First-principles data

We ran HSE06 on GaSiP (Cm, monoclinic) and found that its theoretical band gap is 1.6 eV. We ran HSE06 on a (001) surface slab of Co<sub>2</sub>Mo (approximately 8 Å in thickness, {0001}-oriented in the parent hexagonal frame, nickel in place of the outermost cobalt) and found that its theoretical band gap is 0.0 eV. When MgLi<sub>3</sub>O (R-3m, rhombohedral) is calculated with r2SCAN-L, the theoretical band gap is 0.0 eV. We ran PBEsol on the (11-20) surface of HfTiN2 (R-3m) (6.2 Å film) and found that its theoretical band gap is 0.0 eV.